Calculations on Sn3Pd4LaSr2 in P-4m2 with r²SCAN yield an ε2^inter(3 eV) of 7.9 and an ε2^inter(5 eV) of 6.6.
Calculations on Pt5Ge in C2/m with r²SCAN yield an ε2^inter(0.5 eV) of 89, an ε2^inter(0.75 eV) of 61, an ε2^inter(1 eV) of 55, an ε2^inter(1.25 eV) of 49, an ε2^inter(1.5 eV) of 39 and an ε2^inter(2 eV) of 27.
Calculations on BiSn4In4 in I4/mmm with r²SCAN yield an ε2^inter(0.5 eV) of 177, an ε2^inter(0.75 eV) of 107, an ε2^inter(1 eV) of 80, an ε2^inter(1.25 eV) of 50, an ε2^inter(1.5 eV) of 40 and an ε2^inter(2 eV) of 26.
Calculations on ThCr2Si2-type Ir2HoSi2 with r²SCAN yield an ε2^inter(0.5 eV) of 20, an ε2^inter(0.75 eV) of 23, an ε2^inter(1 eV) of 23, an ε2^inter(1.25 eV) of 27, an ε2^inter(1.5 eV) of 18 and an ε2^inter(2 eV) of 15.